| Compound | Symmetry | System | expt. | Method | Remark | Electron band mass [m0] |
|---|---|---|---|---|---|---|
| orthorhombic Al2LaO6Sc | #44 | (001) biaxial strain, ε∥ = +1.6%, ε⊥ = 0 | - | DFT-r2SCAN | - | 1.66 |
| tetragonal BeMnO2 | #122 | - | - | TM | not the ground state | 0.36 |
| orthorhombic Ca2N4SrTe | #31 | - | - | DFT-r2SCAN | - | 0.36 |
| C4H2N4S4 | C2/c | at 6 GPa | - | r2SCAN+D3(BJ)-ATM | - | 2.24 |
| hexagonal CdMgS3Zn | #186 | - | - | GLLB-SC | - | 0.22 |
| trigonal S2Se4Sn2Ti | #164 | - | - | r2SCAN+rVV10 | - | 0.55 |
| trigonal ordered BaIn1.5Ga0.5O4 | #143 | - | - | DFT-r2SCAN | - | 0.33 |
| trigonal Al6BN8Y | #156 | - | - | DFT-PBEsol | doubtful | 1.64 |
| monoclinic AuCdKS2 | #13 | - | - | vdW-DF | - | 0.45 |
| triclinic C28H24N2O4S4 | #2 | pressurized to 1.5 GPa | - | r2SCAN+D4 | - | 1.75 |
| Cl6Cs2NaSc double perovskite | #225 | (001) plane strained biaxially by +2% | - | DFT-HSE06 | - | 2.82 |
| rhombohedral BiFeO3 | - | (11-20) biaxial strain, ε∥ = +2%, ε⊥ = 0 | - | HISS | - | 1.87 |
| monoclinic ordered LiSn0.5Ge0.5S2 | #8 | - | - | DFT-r2SCAN | - | 0.50 |
| monoclinic ordered Ga0.2Al0.8P0.4Sb0.5As0.1 | #5 | (001) plane strained biaxially by +1% | - | DFT-r2SCAN | - | 0.22 |
| wolframite InTaO4 | P2/c | -1% biaxial strain in the (001) plane | - | DFT-r2SCAN | - | 1.09 |
| monoclinic ordered Ga0.75Al0.125In0.125As0.875Sb0.125 | #8 | -1.5% strain along the [001] axis, no transverse cell relaxation | - | DFT-r2SCAN | - | 0.07 |
| orthorhombic S4SiSr2 | #40 | - | - | DFT-PBEsol | doubtful | 0.63 |
| monoclinic FeSbTe | #14 | - | - | DFT-HSE06 | doubtful | 0.95 |
| La2NiZnO6 | R-3 | - | - | rSCAN | - | 1.31 |
| monoclinic ordered Rb0.5Li0.5HBrCl | #5 | +2.4% strain along the [010] axis, no transverse cell relaxation | - | DFT-HSE06 | - | 0.44 |
| tetragonal CdGaLiSe4Zn | #82 | (110) plane strained biaxially by +0.75% | - | DFT-PBEsol | - | 0.14 |
| MgAg2SiTe4 | I-42m | - | - | DFT-PBEsol | - | 0.09 |
| In2AlP2As | P3m1 | +1.6% biaxial strain in the (0001) plane, other dimensions held | - | DFT-PBEsol | - | 0.05 |
| monoclinic GeO8Pb2Zn2 | #12 | using the Zn2Sn2GeO8 cell parameters | - | mBJ | - | 0.37 |
| 6H-SZn | - | uniaxially strained by -3% along [11-20] | unstrained SZn (phase not stated): electron mass = 0.28 m_e (at Γ) | DFT-PBEsol | - | 0.17 |
| BaBiCuSe3 | Cmcm | on the lattice of BaBiCuTe3 | - | HLE16 | doubtful | 0.35 |
| Mg4ZnSeTe4 | Cm | - | - | DFT-PBEsol | - | 0.16 |
| rhombohedral ordered Hg0.25Cd0.75S | #160 | - | - | GAM | - | 0.11 |
| rhombohedral Cs2HgRb2Sb2 | #166 | (0001) plane strained biaxially by -2% | - | DFT-PBEsol | - | 0.27 |
| rhombohedral Cd5Mg2Te7 | #160 | (0001) biaxial strain, ε∥ = +2.25%, ε⊥ = 0 | - | DFT-r2SCAN | - | 0.11 |
| monoclinic KOTl | #12 | uniaxially strained by -3.6% along [010] | - | DFT-PBEsol | - | 0.38 |
| rhombohedral CuF6Li3 | #146 | - | - | DFT-PBEsol | doubtful | 5.33 |